Simulation summary

one-shot HSE06 on r2SCAN+rVV10 orbitals and geometries run on Pca2_1 ZrO2 (100) slab in vacuum (6 cation layers), polar axis along c, 2 H2O adsorbed on each surface per 26 Å² cell (remark: not checked against measurements) finished: energy relative to the bulk monoclinic (P21/c) phase and free H2O at 0 K = 60.1 meV per cation, energy of the crystal that it was cut from relative to the bulk monoclinic (P21/c) phase = 62.4 meV per cation
r2SCAN+rVV10 run on antipolar o-HfO2 (100) film (Pbca, freestanding, 6 cation layers thick), indexed with a = 10.0 Å, b = 5.2 Å, c = 5.0 Å, coverage of 4 H2O per 26 Å² on each surface (remark: not checked against measurements) finished: energy relative to the bulk monoclinic (P21/c) phase and free H2O at 0 K = -249.8 meV per cation, energy of the crystal that it was cut from relative to the bulk monoclinic (P21/c) phase = 24.0 meV per cation
r2SCAN+rVV10 run on a free-standing (110) film of 8 cation layers cut from polar orthorhombic (Pca21) Hf0.5Zr0.5O2, polar axis c, Hf and Zr in alternate planes, with 5 H2O taken up on each face per 37 Å² cell (remark: not checked against measurements) finished: energy relative to the bulk monoclinic (P21/c) phase and free H2O at 0 K = -235.3 meV per cation, energy of the crystal that it was cut from relative to the bulk monoclinic (P21/c) phase = 39.3 meV per cation